DFT results

| crystal | case | functional | remark | free-surface segregation energy from a substitutional site in bulk Cu (negative if bound) (solute at its most stable site on either fracture surface) [eV] |
|---|---|---|---|---|
| Zr impurity at the Σ5 (210)[001] symmetric tilt grain boundary in face-centered cubic Cu | one segregated atom for every 0.86 nm² of boundary | r²SCAN | not checked against measurements | -0.46 |